A surface Cu atom (bonded to 9 Cu, and to N of the adsorbate; 0.2 Å above the adsorbate-free surface's top heavy atom) beside intact adsorbed HNMe2 on uncovered (111) face of copper (coverage = 1.14/nm2) was studied in RPBE ΔSCF on r2SCAN+rVV10 geometries (remark: its lab check passed, but had no case like this), where its Cu 2p3/2 core-level binding energy relative to EF (calibrated against one experimental peak) equals 932.49 eV and its copper 2p3/2 core-electron binding energy shift (ΔCEBE) from the same level in the substrate equals -0.32 eV.

A missing O atom (v_O) in bixbyite indium sesquioxide (Ia-3) (M_tot = 0 μ_B at q = +2, M_tot = 1 μ_B at q = +1) was studied in HISS (remark: the host also self-traps holes; such values missed their lab check), where its vertical emission energy for radiative capture of a hole by the defect in charge state +1 equals 2.43 eV.

Interstitial Al in wurtzite AlN (P63mc) (charge 0, spin 1/2, about Cs symmetry, nucleus: N with 5 Al at 1.94 to 2.12 Å, 3.82 Å from the atom with the most spin, mean of 2 alike) was studied in r2SCAN on HSE06 geometries (remark: in a test radical the isotropic part was over 25% off the all-electron value), where its isotropic ¹⁴N hfcc equals 19.0 MHz and its nitrogen-14 anisotropic hyperfine parameter (A∥ − a)/2 equals 0.97 MHz.

Within r2SCAN+rVV10 on r2SCAN geometries, an added Ir atom in a-SiN:H (H content 20 at.%) (in charge state +3, EF = (E_VBM + E_CBM)/2, averaged over the most favourable site per cell) (remark: not checked against measurements; the glass is a bond-switching model; the glass settled further in some cells) is found to have an insertion energy relative to bulk Ir of 6.33 eV and an insertion energy relative to an isolated Ir atom of -1.24 eV.

Within HSE06 on r2SCAN geometries, a Zn atom (bonded to 5 O at 1.90 to 2.29 Å) in amorphous phase of In-Ga-Zn-O with 2:1:2 cation stoichiometry (quenched, defect-free, sample ID 4) (remark: such values missed their lab check; a learned potential made the glass) is found to have a zinc-67 quadrupolar coupling C_Q of 15.3 MHz.

Within RPBE//rev-vdW-DF2, Ir(hfac)(CO) adsorbed on Ir(111) (hfac: hexafluoroacetylacetonate) (remark: the same calculation in rev-vdW-DF2 missed its lab check) is found to have a formation energy w.r.t. Ir(s) + CH4(g) + H2O(g) + HF(g) + H2(g) of 14.21 eV.

a single N-for-O substitution in an amorphous oxide with cation composition In:Ga:Zn = 1:1:2 (O site, originally CN = 3 with r(O–Ga) = 1.84, 1.88 Å and r(O–Zn) = 1.97 Å) was studied in HSE06 (remark: a learned potential made the glass; not checked against measurements, and a related check on crystals missed; a single hole may be bound too weakly; one site in one model; includes a lasting rearrangement of the glass), where its Ec − ε(+1/0) equals 0.40 eV and its ε(+1/0) − Ev equals 2.11 eV.

Within HSE06, Rh at the Si position (Rh_Si) in zinc-blende carborundum (lowest-energy configuration for each charge state) (remark: the spin is unsure; not checked against measurements) is found to have a relaxation volume in charge state -1 with the Fermi level at the valence band maximum of 5.9 Å³, a charge-state -1 relaxation volume, Fermi level pinned to the conduction band edge of 6.4 Å³, a biaxial strain coefficient of the defect formation energy ((001) plane, tensile positive), lowest value over all orientations, charge state -1, Fermi energy at the valence-band edge of -181 meV/%, an upper bound over defect orientations of the formation energy change per unit tensile biaxial strain in the (001) plane, charge -1, Fermi level at VBM of -81 meV/%, a dE_f/dε for uniaxial stress ∥ [110] (ε > 0 in tension, q = -1, EF = E_VBM, min. over orientations) of -96 meV/% and a formation energy change per unit tensile strain under [110] uniaxial stress, highest value over orientations, q = -1, EF at the valence band maximum of -43 meV/%.

Within G₀W₀@r2SCAN + r2SCAN+rVV10 relaxation energies, a Ru interstitial defect (Ru_i) in 2H-molybdenum(IV) selenide (remark: a lower state may be missing; less sure for a partly filled d or f shell; a charge may not be stable; not converged with the cell's size; not checked against measurements) is found to have an ε(-1/-2) − Ev of 1.18 eV.

Within LAK + Boltzmann transport with a constant mean free path, Rh3InPbS2 (R-3m) (r2SCAN-optimized geometry) (remark: not checked against measurements) is found to have a three-axis average of the transverse orbital MR at a field-mean free path product of 100 T nm of 1.6 %, a three-axis average of the transverse orbital MR at a field-mean free path product of 1000 T nm of 66 %, a longitudinal orbital MR (three-axis average, field × mean free path = 100 T nm) of 0.50 % and a longitudinal orbital MR (three-axis average, field × mean free path = 1000 T nm) of 9.0 %.

Within optB88-vdW//rev-vdW-DF2, an adlayer of SiF on Si-terminated C54-TiSi2(111) (1.36 nm² cell) (remark: not checked against measurements; the surface itself rearranges; at best metastable in rev-vdW-DF2; lies above a mixture of thinner and denser layers in rev-vdW-DF2) is found to have an average formation energy per adsorbate at a coverage of 12.5 nm⁻², relative to gas-phase HF, SiH4 and H2 of -1.08 eV.

The reaction Ge2H6(g) → GeH3* + GeH3* (dissociative adsorption) at the two atoms of the upper terrace's last dimer (bare Si and bare Si) on otherwise H-covered Si(001)-2×1 with rebonded SB steps (4.73 nm² cell) was studied in HSE06-D3(BJ)//r2SCAN+rVV10 with a ωB97M-V cluster correction (remark: not checked against measurements), where its adsorption energy before reaction (negative if bound) equals -0.49 eV.

Within r2SCAN+rVV10, a vacuum-separated ZrO2 (011) slab containing 8 cation planes and constructed from the non-centrosymmetric orthorhombic structure (space group Pca2_1) (slab at -1.5% equibiaxial strain, polar axis along [001], coverage of 1 OH⁻ (positive face) and 1 H⁺ (negative face) per 37 Å²) (remark: not checked against measurements; rough, as the bare film leaves this phase) is found to have a reaction energy relative to the bare film per pair of charges added to the surfaces, with uptake of H2O (negative if favorable) of -0.930 eV.

Within r2SCAN+rVV10 on rescaled r2SCAN geometries, O trapped at a vacancy of Ru in Ru2Al3 (I4/mmm) (O next to 5 Al, including the vacancy's formation, O taken from O2 gas, removed Ru referred to the pure element) (remark: not checked against measurements) is found to have a solution energy without ZPE correction of -1.26 eV and a solution energy E_sol with r²SCAN ZPE of -1.23 eV.

the decomposition of chemisorbed or physisorbed CH3C(CH2)NH to surface-bound CH3C(CH2)N and H on Ni/Si-terminated NiSi(111) was studied in rev-vdW-DF2 (remark: not checked against measurements), where its surface reaction energy ΔE, each adsorbate in its own cell equals -0.07 eV.

monoclinic (P21/c) ZrO2 with La on 12.5% of the cation sites, Ti on 6.25% of the cation sites and compensating vacancies on 3.12% of the O sites (stress-free, one quasi-random Zr26La4Ti2O62 cell) was studied in PBEsol (remark: not checked against measurements), where its ε∞ (mean) equals 5.31.

Si-Si scission by HF(aq) (Si model cluster: SiH2(SiH3)-SiH3) (1 M etchant, 3 more waters treated explicitly, associative channel, distinct from the lowest-lying path found) was studied in ωB97M-V/C-PCM//B3LYP-D4 (remark: this method missed its lab check), where its effective activation Gibbs energy at 25 °C (maximum rise above the lowest preceding minimum, reactants included) equals 120.6 kJ mol⁻¹.

a ligand-exchange intermediate for Co(CH2CHCH2)(CO)3(g) + Al(CH3)2Cl(g) → CoCl(CO)3(g) + Al(CH2CHCH2)(CH3)2(g) (singlet state, old and new bonds both present) was studied in PBE0-D3(BJ)//ωB97X-D3(BJ) (remark: not checked against measurements), where its H_rel (298 K, separated reactants as zero) equals 1.0 kJ mol⁻¹.

Within CCSD(T)//ωB97X-D3(BJ), the gas-phase reaction e + SeO → Se⁺ + O + 2e (remark: not checked against measurements) is found to have a thermochemical reaction threshold ΔE(0 K) of 13.88 eV.

the reaction CHFCl2(g) → CHFCl(g) + Cl(g) was studied in ωB97M-V//ωB97X-D3(BJ) (remark: not checked against measurements), where its 0 K bond dissociation energy equals 3.46 eV.

An O atom (bonded to 3 In and 1 Zn; 2.21 Å from the defect) at an O vacancy (charge +2; the missing O was bonded to 2 In and 2 Zn; nearest metals In at 2.0 Å, Zn at 2.3 Å, Zn at 2.3 Å, In at 3.0 Å and Zn at 3.4 Å) in amorphous phase of In-Ga-Zn-O with 3:1:1 cation stoichiometry was studied in r2SCAN (remark: not checked against measurements; a learned potential made the glass; includes a lasting rearrangement of the glass; without the cell's charged background, about 0.2 eV higher per unit of positive charge; with the core hole its sign may differ), where its O 1s binding energy shift without final-state effects, relative to the O average in the defect-free film equals 0.57 eV and its O 1s binding energy shift without final-state effects, relative to the same atom in the absence of the defect equals 0.48 eV.

An O vacancy (charge 0; 0.6 Å into the amorphous SiO2 from the interface; nearest its centre are Si at 1.2 Å, Si at 1.3 Å and O at 2.3 Å) in a stack of SiO2 on Si(110) was studied in PBEsol on HSE06 geometries (remark: atoms' shifts narrowly missed their lab check; one small model of the interface), where its defect-induced Si 2p BE shift in the initial-state approximation (one atom, 1.2 Å from the defect center) equals 0.09 eV, its defect-induced Si 2p BE shift in the initial-state approximation (one atom, 1.3 Å from the defect center) equals -0.34 eV, its initial-state O 1s core-electron binding energy shift (ΔCEBE) induced by the defect on one atom lying 2.3 Å from its centre, the lower in value of 2 classes at that radius equals 0.09 eV, its defect-induced chemical shift of the oxygen 1s binding energy (initial state, one atom, higher-valued of 2 environments at 2.3 Å from the defect centre) equals 0.16 eV, its defect-induced O 1s BE shift in the initial-state approximation (one atom, 2.5 Å from the defect center) equals 0.00 eV and its initial-state Si 2p core-electron binding energy shift (ΔCEBE) induced by the defect on one atom lying 3.1 Å from its centre, the lower in value of 2 classes at that radius equals 0.17 eV.

Within r2SCAN+rVV10, the reaction [C6H17N2Si]* + Hf(OtBu)4 → OtBu* + [C6H17N2Si]Hf(OtBu)3* (Hf(OtBu)4 = tetrakis(tert-butoxo)hafnium) at a full inhibitor layer of bis(dimethylamino)dimethylsilane (bound by SiMe2(NMe2)2 → SiC6H17N2* + ½ H2; 1.9 per nm²) on clean (0001) facet of Ru (lateral cell area: 1.57 nm²) (remark: not checked against measurements; a structure isn't fully relaxed; from a constrained structure, not a true saddle) is found to have an apparent barrier (transition state vs. separated reactants) of 3.13 eV and a reaction barrier from the adsorbed state of 4.07 eV.

Sc on Rh's site in Rh (Fm-3m) was studied in RPBE + defect scattering theory, where its specific residual resistivity (dilute limit) equals 2.85 μΩ cm per at.%.